Relaxed structures from a DFT study of these cases:
- an O vacancy with added NH near the interface of Al2O3 on cation-terminated In0.5Ga0.5As(001)
- an O vacancy near the interface of Al2O3 on cation-terminated In0.5Ga0.5As(001)

They can include metastable forms and reference structures, such as a clean host or a free molecule. Learned potentials proposed many of the starting structures, and made any amorphous part.

A periodic cell (Al58As48Ga28H3In28NO97, charge -2), relaxed in r2SCAN:
263
Lattice="11.849 0 0 0 11.7451 0 0.4268 0.5867 31.418" pbc="T T T"
In 6.532 5.632 0.016
In 0.461 0.122 0.059
Ga 9.099 3.14 0.093
O 7.874 10.597 0.126
Ga 2.667 3.302 0.236
In 11.435 6.607 0.263
In 6.134 0.068 0.457
Ga 8.974 9.277 0.841
Ga 2.914 9.176 0.861
As 4.401 4.724 1.503
As 7.667 1.807 1.651
As 10.276 4.705 1.652
As 7.551 7.459 1.742
As 1.698 1.658 1.824
As 1.565 7.455 1.813
As 10.561 10.765 1.877
As 4.442 10.618 2.01
In 0.067 3.207 3.124
In 5.943 3.257 3.078
Ga 9.039 0.351 3.22
Ga 3.125 6.063 3.177
Ga 8.906 6.062 3.241
In 6.021 8.948 3.29
In 0.098 9.097 3.31
Ga 3.024 0.332 3.397
As 1.722 4.613 4.622
As 7.668 10.52 4.616
As 4.493 1.772 4.711
As 10.337 1.81 4.705
As 7.55 4.607 4.683
As 10.328 7.545 4.668
As 4.363 7.555 4.717
As 1.712 10.517 4.782
In 6.066 0.215 6.139
In 0.129 6.097 6.12
Ga 8.99 9.047 6.131
In 11.914 0.274 6.166
Ga 3.07 3.187 6.157
Ga 8.949 3.195 6.18
In 6.004 6.102 6.176
Ga 3.054 9.037 6.219
As 1.706 1.714 7.609
As 7.63 1.69 7.636
As 4.422 4.626 7.638
As 10.362 4.641 7.595
As 1.689 7.56 7.639
As 7.617 7.596 7.599
As 4.459 10.496 7.612
As 10.344 10.5 7.61
Ga 3.067 0.209 9.06
Ga 8.998 0.216 9.107
In 6.026 3.155 9.122
In 11.937 3.156 9.101
Ga 3.066 6.089 9.1
Ga 9.005 6.119 9.052
In 6.028 9.033 9.127
In 11.924 9.025 9.113
As 4.438 1.632 10.53
As 1.687 4.64 10.54
As 7.66 4.66 10.518
As 1.687 10.512 10.528
As 10.37 1.668 10.573
As 4.448 7.518 10.564
As 10.355 7.52 10.566
As 7.649 10.485 10.564
Ga 3.046 3.113 11.939
Ga 9.012 3.196 12.012
Ga 3.03 8.994 11.967
Ga 8.989 8.984 12.044
In 6.077 0.224 12.054
In 6.106 6.102 12.077
In 11.953 6.063 12.089
In 11.958 11.937 12.093
As 4.483 4.499 13.355
As 4.441 10.417 13.37
As 1.674 1.771 13.485
As 7.659 1.765 13.464
As 1.666 7.599 13.501
As 10.331 10.435 13.493
As 10.384 4.574 13.565
As 7.696 7.54 13.585
Ga 3.12 5.992 14.712
Ga 3.095 11.944 14.733
Ga 9.021 12.018 14.914
In 6.018 3.14 15.021
In 6.009 9.033 14.985
Ga 9.116 6.066 15.128
In 11.791 8.923 15.098
In 11.83 3.031 15.168
As 4.509 7.245 16.212
As 1.701 10.569 16.166
As 4.546 1.382 16.322
As 1.868 4.557 16.292
As 7.502 10.726 16.298
As 7.726 4.453 16.51
As 10.488 1.3 16.606
As 10.48 7.392 16.759
Ga 3.175 8.969 17.275
Ga 3.121 2.832 17.581
Ga 8.733 9.024 17.551
In 6.565 6.409 17.758
Ga 8.961 2.674 17.947
H 4.286 9.694 18.086
O 1.748 8.122 18.233
In 1.32 6.102 18.274
N 7.292 8.176 18.337
In 0.949 11.902 18.317
In 6.1 12.036 18.31
O 1.649 2.137 18.588
O 7.832 1.475 18.937
O 4.306 3.406 18.915
H 9.682 3.584 18.981
O 8.667 10.244 19.172
O 2.268 10.571 19.448
O 3.255 6.061 19.523
O 4.295 0.793 19.593
Al 1.296 9.054 19.653
Al 7.129 9.321 19.723
O 0.752 4.699 19.761
Al 4.545 4.903 19.757
O 6.005 5.878 19.783
O 11.4 9.363 19.764
O 5.659 10.362 19.809
Al 1.152 3.007 20.043
O 11.593 11.816 20.005
Al 10.136 10.706 20.096
Al 3.904 10.904 20.169
Al 4.377 2.329 20.546
O 12.055 7.165 20.628
Al 8.018 1.532 20.741
O 11.494 2.568 20.836
O 6.284 2.287 20.892
O 2.459 8.504 20.928
Al 3.101 6.916 21.03
O 2.588 2.997 21.076
O 9.576 0.599 21.171
Al 0.504 5.607 21.241
O 7.194 8.287 21.234
Al 6.22 6.776 21.319
Al 11.039 8.458 21.348
O 4.732 4.101 21.351
O 8.576 3.18 21.492
O 9.632 9.688 21.495
Al 11.422 0.894 21.633
Al 10.309 3.355 21.921
Al 6.744 3.76 21.884
O 3.311 10.729 21.946
O 7.344 12.007 21.938
O 2.173 5.727 22.024
O 4.575 6.961 21.982
O 4.306 1.369 22.184
O 10.976 4.992 22.183
O 6.956 5.507 22.337
O 1.258 0.98 22.407
Al 3.101 4.125 22.419
O 9.92 7.484 22.458
Al 8.498 8.644 22.49
O 0.405 9.226 22.469
Al 2.232 9.368 22.485
Al 5.988 1.183 22.585
Al 2.913 0.492 22.828
Al 8.987 11.547 22.802
O 10.868 11.559 23.123
O 11.017 2.424 23.268
O 6.538 2.785 23.353
Al 10.309 6.097 23.448
O 1.623 3.806 23.602
O 2.892 8.144 23.637
O 4.181 4.787 23.701
O 8.535 10.036 23.7
Al 1.03 2.134 23.784
Al 3.823 6.597 23.777
O 7.635 7.738 23.848
Al 11.843 10.312 23.827
O 8.828 1.229 23.962
Al 7.319 6.035 24.017
O 1.801 10.373 24.146
O 8.994 5.228 24.224
O 6.146 0.545 24.378
O 2.811 1.361 24.38
O 11.773 6.413 24.426
Al 7.325 1.848 24.594
Al 1.202 5.157 24.718
O 5.284 6.846 24.735
Al 10.327 1.699 24.869
Al 2.406 9.003 25.111
Al 8.186 8.984 25.1
O 12.107 1.509 25.238
Al 5.072 4.707 25.231
O 6.836 4.846 25.238
O 11.04 9.586 25.226
O 2.648 5.981 25.26
O 6.356 9.589 25.404
O 9.491 7.609 25.569
Al 8.561 4.179 25.695
Al 11.414 7.804 25.702
O 10.242 3.381 25.791
Al 6.085 11.278 25.831
Al 3.721 1.508 25.884
Al 5.405 8.193 25.886
O 4.663 3.07 25.966
O 7.825 2.569 26.077
O 1.254 8.332 26.237
O 3.738 8.778 26.233
O 9.767 0.525 26.268
O 1.048 4.34 26.303
O 4.588 11.841 26.551
O 8.603 9.733 26.703
Al 10.3 10.533 26.682
Al 0.766 1.076 26.829
O 4.556 5.394 26.907
Al 2.64 5.135 27.007
O 11.156 6.579 27.043
O 2.418 1.52 27.129
Al 11.437 3.682 27.077
Al 9.394 6.674 27.052
O 6.577 7.509 27.086
O 12.115 11.203 27.055
O 6.962 12.078 27.199
Al 8.475 1.304 27.349
O 8.737 5.067 27.252
Al 2.615 8.114 27.604
Al 4.88 3.692 27.728
O 11.575 2.09 27.87
O 1.94 6.468 27.992
Al 7.642 8.861 28.032
Al 5.614 6.359 28.127
O 3.125 3.839 28.203
O 10.838 9.469 28.201
Al 5.431 12.131 28.346
Al 12.126 6.218 28.436
O 4.177 7.582 28.426
O 4.934 2.12 28.467
O 8.829 2.682 28.535
O 6.288 4.638 28.476
O 8.874 7.48 28.466
O 6.076 9.736 28.464
Al 12.226 10.437 28.607
Al 8.033 4.235 28.71
O 11.76 4.51 28.683
O 1.973 9.55 28.693
Al 3.102 1.982 28.758
O 9.243 12.067 28.813
Al 10.565 1.43 29.213
O 3.73 11.927 29.154
Al 5.208 8.585 29.44
Al 10.007 8.491 29.45
O 8.456 9.52 29.517
O 11.449 7.197 29.668
O 11.756 11.787 29.713
O 6.2 7.132 29.751
Al 3.038 10.498 29.766
Al 8.081 11.176 29.78
O 6.531 12.056 29.828
O 1.733 2.145 29.913
Al 0.646 3.546 30.011
O 8.339 4.757 30.429
O 10.902 2.685 30.564
O 4.189 9.401 30.589
H 4.128 3.238 30.678
O 1.5 4.655 31.065
O 10.464 8.815 31.174
O 2.145 10.792 31.252

A periodic cell (Al58As48Ga28H3In28NO97, charge +2), relaxed in r2SCAN:
263
Lattice="11.849 0 0 0 11.7451 0 0.4268 0.5867 31.418" pbc="T T T"
In 0.471 0.134 0.036
In 6.55 5.63 0.006
Ga 9.116 3.144 0.097
O 7.877 10.611 0.135
Ga 2.658 3.32 0.223
In 11.46 6.615 0.264
In 6.139 0.083 0.446
Ga 8.987 9.294 0.829
Ga 2.928 9.192 0.858
As 4.392 4.759 1.511
As 7.663 1.823 1.662
As 10.274 4.734 1.662
As 7.554 7.479 1.739
As 1.696 1.677 1.828
As 1.569 7.483 1.832
As 10.558 10.803 1.877
As 4.44 10.655 2.015
In 0.063 3.238 3.107
In 5.937 3.29 3.064
Ga 9.032 0.384 3.223
Ga 3.123 6.098 3.188
Ga 8.904 6.096 3.242
In 6.023 8.977 3.266
In 0.096 9.136 3.297
Ga 3.02 0.368 3.399
As 1.709 4.644 4.629
As 7.656 10.553 4.619
As 4.481 1.823 4.714
As 10.328 1.86 4.709
As 7.543 4.64 4.686
As 4.356 7.614 4.723
As 10.317 7.598 4.669
As 1.704 10.553 4.789
In 6.056 0.267 6.127
In 0.112 6.144 6.11
Ga 8.98 9.098 6.138
In 11.904 0.327 6.155
Ga 3.057 3.236 6.167
Ga 8.938 3.246 6.191
In 5.992 6.153 6.16
Ga 3.047 9.096 6.236
As 7.617 1.733 7.644
As 1.696 1.757 7.62
As 4.413 4.687 7.639
As 10.344 4.706 7.611
As 1.677 7.603 7.639
As 7.602 7.639 7.599
As 4.445 10.576 7.63
As 10.332 10.565 7.614
Ga 3.058 0.293 9.101
Ga 8.981 0.271 9.12
In 6.014 3.217 9.114
In 11.928 3.22 9.093
Ga 3.052 6.151 9.107
Ga 8.974 6.181 9.072
In 6.012 9.093 9.114
In 11.917 9.094 9.097
As 1.674 4.702 10.546
As 7.624 4.719 10.542
As 1.681 10.562 10.541
As 4.423 1.744 10.573
As 10.356 1.737 10.57
As 4.433 7.59 10.565
As 10.335 7.608 10.56
As 7.616 10.54 10.577
Ga 3.037 3.24 12.003
Ga 8.996 3.256 12.007
Ga 3.027 9.061 11.985
Ga 8.962 9.053 12.049
In 6.041 0.295 12.065
In 11.948 0.271 12.076
In 11.93 6.149 12.059
In 6.049 6.162 12.091
As 4.434 10.464 13.414
As 1.679 1.825 13.476
As 7.627 1.85 13.471
As 10.397 4.633 13.529
As 4.399 4.68 13.483
As 1.64 7.664 13.5
As 10.315 10.512 13.482
As 7.683 7.571 13.59
Ga 3.095 0.277 14.763
Ga 9.01 0.351 14.883
Ga 2.964 6.121 14.906
In 5.919 3.182 15.013
In 6.131 9.178 14.986
In 11.959 3.218 15.129
Ga 9.086 6.063 15.075
In 11.802 9.017 15.054
As 1.558 10.766 16.185
As 4.355 7.683 16.257
As 7.515 10.876 16.33
As 4.502 1.464 16.36
As 10.42 1.569 16.496
As 7.731 4.436 16.458
As 1.763 4.728 16.509
As 10.402 7.481 16.669
H 4.803 6.851 17.436
Ga 2.811 9.143 17.406
Ga 8.723 9.138 17.554
Ga 3.086 2.925 17.667
Ga 8.935 2.774 18.009
In 0.449 0.492 18.077
In 7.134 6.256 18.102
O 1.512 8.032 18.167
In 0.465 6.23 18.337
N 7.286 8.214 18.293
In 6.098 0.419 18.389
O 1.618 2.163 18.589
O 7.879 1.514 18.949
O 4.365 3.363 18.943
H 9.666 3.729 18.99
O 2.781 10.075 19.089
O 8.73 10.245 19.153
O 3.472 6.08 19.499
O 4.294 0.754 19.59
Al 1.342 9.003 19.62
O 5.724 10.344 19.706
O 0.757 4.669 19.765
Al 4.641 4.861 19.795
Al 7.191 9.311 19.761
O 11.493 9.374 19.835
O 6.186 5.751 19.89
O 11.67 11.801 19.982
Al 1.164 2.993 20.086
Al 10.185 10.69 20.151
Al 4.018 10.838 20.158
O 11.806 6.999 20.466
Al 4.384 2.276 20.604
Al 8.039 1.509 20.783
O 11.477 2.546 20.818
O 6.291 2.227 20.897
O 2.296 8.339 20.95
Al 3.15 6.84 20.994
O 9.601 0.537 21.144
O 2.617 2.959 21.091
O 7.206 8.246 21.224
Al 0.489 5.555 21.261
Al 11.012 8.381 21.349
O 4.766 4.042 21.39
Al 6.241 6.737 21.422
O 9.61 9.586 21.438
O 8.585 3.141 21.505
Al 11.439 0.898 21.674
O 3.195 10.642 21.799
Al 6.722 3.722 21.922
O 7.368 11.955 21.937
Al 10.315 3.327 21.953
O 2.161 5.689 21.973
O 4.586 6.952 22.004
O 4.324 1.203 22.175
O 10.985 4.949 22.238
O 1.274 0.958 22.398
Al 3.095 4.11 22.444
O 6.952 5.457 22.417
O 9.912 7.421 22.473
Al 8.511 8.591 22.515
O 0.363 9.08 22.52
Al 2.181 9.264 22.477
Al 6.003 1.103 22.631
Al 9.001 11.519 22.831
Al 2.887 12.118 22.838
O 10.885 11.473 23.059
O 11.036 2.335 23.241
O 6.534 2.716 23.366
Al 10.302 6.065 23.504
O 1.627 3.782 23.609
O 2.909 8.12 23.644
O 4.183 4.771 23.711
O 8.57 9.995 23.695
Al 1.079 2.091 23.806
Al 3.838 6.581 23.824
Al 11.833 10.248 23.826
O 7.63 7.713 23.851
O 8.851 1.203 23.963
Al 7.301 6.015 24.088
O 1.822 10.358 24.071
O 8.983 5.202 24.264
O 6.186 0.483 24.393
O 2.825 1.314 24.368
O 11.786 6.391 24.442
Al 7.344 1.806 24.621
Al 1.211 5.136 24.742
O 5.317 6.822 24.751
Al 10.339 1.689 24.9
Al 2.431 9.006 25.107
Al 8.199 8.96 25.116
O 12.118 1.477 25.241
O 11.048 9.57 25.243
Al 5.07 4.659 25.252
O 6.831 4.795 25.279
O 2.661 5.965 25.267
O 6.378 9.561 25.411
O 9.498 7.582 25.566
Al 8.568 4.151 25.722
Al 11.432 7.791 25.713
O 10.262 3.365 25.785
Al 3.718 1.477 25.893
Al 5.423 8.174 25.909
Al 6.095 11.239 25.864
O 4.656 3.036 25.979
O 7.849 2.534 26.096
O 1.274 8.335 26.224
O 3.757 8.775 26.227
O 9.775 0.509 26.276
O 1.063 4.322 26.319
O 4.591 11.816 26.558
O 8.617 9.712 26.717
Al 10.31 10.518 26.705
Al 0.762 1.065 26.848
O 4.562 5.369 26.919
Al 2.65 5.121 27.03
O 2.417 1.506 27.134
Al 11.443 3.68 27.09
O 11.169 6.579 27.054
Al 9.405 6.658 27.063
O 6.599 7.484 27.097
O 12.119 11.19 27.067
O 6.964 12.06 27.217
O 8.765 5.041 27.272
Al 8.481 1.273 27.366
Al 2.625 8.111 27.604
Al 4.887 3.675 27.747
O 11.579 2.088 27.884
O 1.948 6.466 27.997
Al 7.658 8.838 28.05
Al 5.626 6.339 28.134
O 3.13 3.825 28.226
O 10.844 9.46 28.22
Al 12.136 6.218 28.447
O 4.192 7.576 28.417
Al 5.429 12.121 28.358
O 4.938 2.107 28.489
O 6.304 4.618 28.489
O 8.889 7.464 28.48
O 6.093 9.722 28.472
O 8.863 2.659 28.562
Al 12.228 10.433 28.624
Al 8.049 4.214 28.724
O 11.764 4.51 28.693
O 1.975 9.538 28.701
Al 3.104 1.969 28.762
O 9.243 12.04 28.817
Al 10.536 1.446 29.215
O 3.727 11.918 29.162
Al 5.213 8.576 29.443
Al 10.018 8.479 29.465
O 8.461 9.495 29.551
O 11.457 7.19 29.685
O 11.751 11.795 29.721
O 6.2 7.119 29.76
Al 3.038 10.486 29.768
Al 8.076 11.154 29.782
O 6.529 12.042 29.838
O 1.752 2.157 29.942
Al 0.647 3.55 30.016
O 8.345 4.748 30.447
O 10.907 2.69 30.585
O 4.194 9.395 30.599
H 4.163 3.288 30.703
O 1.482 4.665 31.088
O 10.486 8.818 31.194
O 2.148 10.794 31.26

A periodic cell (Al58As48Ga28H3In28NO97), relaxed in r2SCAN:
263
Lattice="11.849 0 0 0 11.7451 0 0.4268 0.5867 31.418" pbc="T T T"
In 6.54 5.64 0.03
In 0.474 0.127 0.068
Ga 9.11 3.147 0.112
O 7.889 10.61 0.142
Ga 2.675 3.32 0.249
In 11.446 6.617 0.283
In 6.146 0.078 0.466
Ga 2.925 9.185 0.87
Ga 8.988 9.29 0.858
As 4.398 4.753 1.523
As 7.665 1.825 1.668
As 10.274 4.725 1.672
As 1.697 1.679 1.836
As 1.565 7.48 1.838
As 7.551 7.48 1.755
As 10.565 10.793 1.893
As 4.441 10.643 2.018
In 0.069 3.233 3.129
In 5.941 3.283 3.083
Ga 9.039 0.38 3.231
Ga 3.124 6.095 3.195
Ga 8.903 6.088 3.251
In 6.02 8.976 3.292
In 0.1 9.128 3.322
Ga 3.025 0.362 3.404
As 1.711 4.649 4.641
As 7.658 10.554 4.631
As 4.483 1.812 4.725
As 10.329 1.852 4.72
As 7.541 4.641 4.698
As 4.354 7.604 4.737
As 10.318 7.585 4.681
As 1.705 10.558 4.799
In 6.058 0.258 6.138
In 0.117 6.139 6.122
Ga 8.981 9.088 6.135
In 11.907 0.321 6.167
Ga 3.06 3.23 6.163
Ga 8.941 3.239 6.188
In 5.994 6.145 6.172
Ga 3.048 9.092 6.232
As 1.692 1.765 7.629
As 4.409 4.679 7.649
As 10.341 4.698 7.617
As 1.675 7.61 7.649
As 7.598 7.644 7.61
As 4.441 10.568 7.64
As 10.329 10.556 7.62
As 7.613 1.738 7.651
Ga 3.057 0.29 9.084
Ga 8.978 0.267 9.104
In 6.013 3.211 9.116
In 11.925 3.217 9.097
Ga 3.05 6.145 9.093
Ga 8.976 6.177 9.057
In 6.011 9.09 9.116
In 11.919 9.092 9.099
As 7.622 4.724 10.546
As 1.677 10.572 10.546
As 4.414 1.738 10.575
As 10.346 1.73 10.574
As 1.669 4.708 10.551
As 4.426 7.584 10.57
As 10.327 7.604 10.56
As 7.612 10.55 10.58
Ga 3.03 3.234 11.982
Ga 8.988 3.252 11.991
In 11.925 6.15 12.048
Ga 3.025 9.06 11.964
Ga 8.96 9.052 12.024
In 6.038 0.293 12.053
In 11.943 0.268 12.068
In 6.046 6.16 12.082
As 4.425 10.465 13.412
As 1.674 1.823 13.477
As 7.62 1.851 13.474
As 10.39 4.63 13.527
As 4.391 4.674 13.477
As 1.631 7.673 13.498
As 10.303 10.51 13.479
As 7.678 7.579 13.587
Ga 3.086 12.018 14.746
Ga 9.003 0.345 14.861
Ga 2.96 6.122 14.874
In 5.898 3.166 14.997
Ga 9.076 6.06 15.045
In 11.793 9.014 15.038
In 6.13 9.186 14.967
In 11.96 3.221 15.11
As 4.353 7.681 16.238
As 1.556 10.757 16.186
As 7.532 10.863 16.336
As 4.484 1.452 16.367
As 7.714 4.431 16.446
As 10.411 1.572 16.485
As 1.769 4.733 16.5
As 10.387 7.472 16.663
H 4.82 6.832 17.397
Ga 2.809 9.131 17.397
Ga 8.719 9.124 17.535
Ga 3.08 2.931 17.641
In 0.438 0.502 18.05
Ga 8.921 2.776 17.986
In 7.135 6.253 18.082
O 1.517 8.018 18.174
In 6.097 0.403 18.337
In 0.444 6.223 18.286
N 7.285 8.204 18.298
O 1.616 2.166 18.585
O 7.869 1.517 18.946
O 4.354 3.361 18.945
H 9.65 3.72 18.986
O 2.786 10.06 19.092
O 8.734 10.231 19.158
O 3.485 6.085 19.503
O 4.302 0.748 19.598
Al 1.346 8.991 19.617
Al 7.191 9.306 19.749
O 5.723 10.333 19.713
O 0.752 4.677 19.755
Al 4.648 4.86 19.786
O 11.502 9.378 19.847
O 6.196 5.74 19.892
O 11.667 11.805 19.97
Al 1.165 3.002 20.072
Al 10.186 10.686 20.14
Al 4.023 10.832 20.149
O 11.808 7.01 20.477
Al 4.382 2.278 20.587
Al 8.038 1.512 20.768
O 11.485 2.549 20.824
O 6.292 2.234 20.905
Al 3.154 6.842 20.992
O 2.299 8.34 20.959
O 9.603 0.543 21.142
O 2.612 2.962 21.09
Al 0.49 5.561 21.248
O 7.21 8.248 21.229
O 4.763 4.046 21.389
Al 6.244 6.737 21.411
Al 11.018 8.387 21.353
O 8.588 3.144 21.506
O 9.619 9.598 21.451
Al 11.446 0.889 21.649
O 3.199 10.649 21.804
Al 6.725 3.729 21.918
O 7.372 11.964 21.937
Al 10.319 3.327 21.951
O 2.163 5.69 21.973
O 4.59 6.956 22.006
O 4.325 1.222 22.179
O 10.989 4.952 22.233
O 1.273 0.959 22.397
Al 3.099 4.112 22.436
O 6.954 5.463 22.419
O 9.913 7.427 22.48
Al 8.512 8.598 22.514
O 0.366 9.082 22.532
Al 2.184 9.27 22.48
Al 6.006 1.119 22.618
Al 9.007 11.521 22.82
Al 2.893 12.132 22.83
O 10.892 11.481 23.056
O 11.038 2.354 23.255
O 6.54 2.727 23.367
Al 10.306 6.064 23.498
O 1.633 3.783 23.611
O 2.912 8.124 23.647
O 4.184 4.775 23.711
O 8.57 10.002 23.696
Al 1.071 2.094 23.801
Al 3.842 6.585 23.819
Al 11.834 10.254 23.829
O 7.635 7.719 23.858
O 8.859 1.202 23.961
Al 7.302 6.022 24.089
O 1.821 10.358 24.081
O 8.986 5.209 24.268
O 6.189 0.49 24.387
O 2.824 1.314 24.368
O 11.784 6.39 24.446
Al 7.351 1.808 24.612
Al 1.213 5.135 24.74
O 5.318 6.831 24.75
Al 10.341 1.695 24.903
Al 2.43 9.005 25.11
Al 8.201 8.967 25.117
O 12.12 1.475 25.242
O 11.048 9.575 25.247
Al 5.071 4.659 25.251
O 6.831 4.803 25.28
O 2.66 5.968 25.267
O 6.378 9.567 25.411
O 9.502 7.588 25.575
Al 8.568 4.156 25.727
Al 11.43 7.791 25.718
O 10.264 3.371 25.794
Al 3.719 1.477 25.892
Al 5.423 8.18 25.912
Al 6.099 11.248 25.86
O 4.658 3.037 25.976
O 7.853 2.537 26.086
O 1.272 8.334 26.227
O 3.755 8.777 26.231
O 9.776 0.513 26.279
O 1.064 4.321 26.319
O 4.594 11.817 26.552
O 8.616 9.72 26.716
Al 10.311 10.522 26.71
Al 0.765 1.065 26.849
O 4.562 5.37 26.915
Al 2.65 5.122 27.031
O 2.42 1.505 27.135
Al 11.447 3.68 27.099
O 11.17 6.578 27.061
Al 9.406 6.663 27.07
O 6.599 7.486 27.096
O 12.122 11.19 27.072
O 6.968 12.065 27.216
O 8.759 5.05 27.275
Al 8.484 1.284 27.373
Al 2.625 8.111 27.608
Al 4.887 3.675 27.747
O 11.576 2.084 27.881
O 1.947 6.466 27.997
Al 7.654 8.848 28.05
Al 5.627 6.342 28.138
O 3.132 3.824 28.22
O 10.844 9.463 28.222
O 4.191 7.572 28.417
Al 5.437 12.116 28.365
O 4.94 2.104 28.482
O 6.298 4.622 28.487
Al 12.136 6.218 28.46
O 8.887 7.473 28.482
O 6.079 9.721 28.459
O 8.839 2.669 28.554
Al 12.231 10.431 28.631
Al 8.043 4.224 28.734
O 11.773 4.507 28.698
O 1.979 9.538 28.701
Al 3.106 1.967 28.768
O 9.254 12.052 28.823
Al 10.565 1.432 29.232
O 3.733 11.914 29.159
Al 5.213 8.575 29.445
Al 10.014 8.486 29.473
O 8.457 9.509 29.539
O 11.456 7.195 29.691
O 11.762 11.788 29.729
O 6.205 7.122 29.759
Al 3.042 10.486 29.775
Al 8.091 11.167 29.798
O 6.537 12.04 29.842
O 1.743 2.145 29.929
Al 0.655 3.547 30.03
O 8.345 4.756 30.449
O 10.908 2.69 30.581
O 4.195 9.39 30.599
H 4.147 3.263 30.701
O 1.504 4.663 31.079
O 10.475 8.822 31.195
O 2.151 10.791 31.259
